Cl₈H₂NaNp (P-1) | r2SCAN+rVV10 | elastic constant (C24): 2.6 GPa | elastic constant (C25): 0.2 GPa | elastic constant (C26): 1.5 GPa | elastic constant (C34): -0.6 GPa | elastic constant (C35): -0.9 GPa | elastic constant (C36): 1.1 GPa
MgGaAlTe4 (I-4) | r2SCAN+rVV10 | elastic constant (C11): 45.3 GPa | elastic constant (C12): 19.4 GPa | elastic constant (C13): 27.8 GPa | elastic constant (C33): 47.8 GPa | elastic constant (C44): 26.0 GPa | elastic constant (C66): 20.4 GPa
C₇H₁₃ClN₂O (P-1) | r2SCAN+rVV10 | elastic constant (C45): -0.1 GPa | elastic constant (C46): 0.3 GPa | elastic constant (C56): 0.1 GPa
monoclinic Na3YCl6 (P21/c) | r2SCAN+rVV10 | elastic constant (C46): 0.0 GPa
CN₄Zr₅ (I4/m) | r2SCAN meta-GGA | elastic constant (C11): 502 GPa | elastic constant (C12): 146 GPa | elastic constant (C13): 117 GPa | elastic constant (C33): 538 GPa | elastic constant (C44): 144 GPa | elastic constant (C66): 165 GPa
C₇H₉NO₂ (P-1) | r2SCAN+rVV10 | elastic constant (C11): 38.8 GPa | elastic constant (C12): 13.7 GPa | elastic constant (C13): 9.2 GPa | elastic constant (C22): 20.6 GPa | elastic constant (C23): 6.8 GPa | elastic constant (C33): 38.0 GPa
BiAuOS (P21) | r2SCAN meta-GGA | elastic constant (C44): 2.6 GPa | elastic constant (C55): 5.1 GPa | elastic constant (C66): 22.5 GPa | elastic constant (C15): -1.9 GPa | elastic constant (C25): -2.6 GPa | elastic constant (C35): -2.3 GPa
MnAsSe (P21/c) | r2SCAN meta-GGA | elastic constant (C44): 42.0 GPa | elastic constant (C55): 24.6 GPa | elastic constant (C66): 23.0 GPa | elastic constant (C15): 1.2 GPa | elastic constant (C25): -1.6 GPa | elastic constant (C35): 2.1 GPa
Ag₃PdY₂ (Pmm2) | r2SCAN meta-GGA | elastic constant (C11): 81.0 GPa | elastic constant (C12): 46.5 GPa | elastic constant (C13): 48.5 GPa | elastic constant (C22): 122 GPa | elastic constant (C23): 106 GPa | elastic constant (C33): 128 GPa
WBe22 (Fd-3m) | r2SCAN meta-GGA | elastic constant (C11): 340 GPa | elastic constant (C12): 34.9 GPa | elastic constant (C44): 169 GPa
Hf₅N₄Zr (C2/m) | r2SCAN meta-GGA | elastic constant (C11): 361 GPa | elastic constant (C12): 131 GPa | elastic constant (C13): 166 GPa | elastic constant (C22): 397 GPa | elastic constant (C23): 105 GPa | elastic constant (C33): 347 GPa
ErPS (Pnma) | r2SCAN meta-GGA | elastic constant (C44): 47.8 GPa | elastic constant (C55): 48.7 GPa | elastic constant (C66): 51.7 GPa
CrIrRhV (Pmmm) | r2SCAN meta-GGA | elastic constant (C44): 146 GPa | elastic constant (C55): 160 GPa | elastic constant (C66): 166 GPa
CaC2O4·3H2O (P-1) | r2SCAN+rVV10 | elastic constant (C44): 21.4 GPa | elastic constant (C55): 14.9 GPa | elastic constant (C66): 9.8 GPa | elastic constant (C14): -5.0 GPa | elastic constant (C15): 7.4 GPa | elastic constant (C16): 0.4 GPa
SSeZr (P3m1) | r2SCAN+rVV10 | elastic constant (C11): 129 GPa | elastic constant (C12): 26.8 GPa | elastic constant (C13): 8.9 GPa | elastic constant (C33): 37.0 GPa | elastic constant (C44): 10.4 GPa | elastic constant (C14): -3.1 GPa
C30H24Cl6N4O8Zn2 (P-1) | r2SCAN+rVV10 | elastic constant (C44): 8.9 GPa | elastic constant (C55): 5.2 GPa | elastic constant (C66): 15.8 GPa | elastic constant (C14): -1.6 GPa | elastic constant (C15): 0.5 GPa | elastic constant (C16): 10.0 GPa